Si0.5Ge0.5(100) dimer row with OH on Si and H on Ge in every dimer, alternating side to side, gain peak (mostly the Ge-H stretch of GeH bonded to Ge and two Si) in the infrared difference spectrum (after less before, reacting groups only, field normal to the surface, 20 cm-1 line width) of the step O-H* + SiMe3(NMe2) → O-SiMe3* + HNMe2, 1.2 nm² cell
functional: r2SCAN+rVV10
remark: one random arrangement of the alloy; the product may have lower forms
harmonic frequency: 2072 cm^-1

Ga1 N1, Ca-H pair (Ca_Ga–H_i), charge 0, atom: N with 3 Ga at 1.89 to 1.90 Å and 1 Ca at 2.22 Å, 2.2 Å from the defect
functional: r2SCAN ΔSCF
remark: such values missed their lab check
N 1s core-level shift relative to the perfect crystal: -0.88 eV
N 1s initial-state CLS vs. defect-free bulk: -0.99 eV
ΔE_B(N 1s) due to final-state effects (vs. the pristine host): 0.11 eV

β-Si3N4(0001) termination carrying 6.0 NH2 + 6.0 NH per nm², C atom (in C9H24N3Zr; bonded to 2 H, N and C; one of 3 alike) of the adsorbed product of the step N-H* + Zr(NEtMe)4 → N-Zr(NEtMe)3* + HNEtMe, coverage 0.67 per nm²
functional: HSE06 ΔSCF on r2SCAN+rVV10 geometries
remark: its lab check passed, but had no case like this; the product may have lower forms
E_B(C 1s) (adsorbate-free surface E_vac = 0, calibrated to one experimental line): 289.45 eV

rutile GeO2 (space group #136), Mn on the Ge site (MnGe), charge 0, spin 3/2, about D2h symmetry, nucleus: O with 2 Ge at 1.87 to 1.91 Å and 1 Mn at 1.88 Å, 1.88 Å from the atom with the most spin, mean of 4 alike
functional: HSE06
¹⁷O hyperfine coupling (A_xx + A_yy + A_zz)/3: 0.81 MHz
¹⁷O dipolar hyperfine coupling T (A∥ = a_iso + 2T): -3.13 MHz
quadrupolar coupling constant χ of oxygen-17: 7.73 MHz
asymmetry parameter of the electric-field-gradient (EFG) tensor: 0.13
N↑ − N↓ in the atom's Voronoi cell: 0.011 electrons
integrated s spin density inside the atomic PAW sphere: -0.001 electrons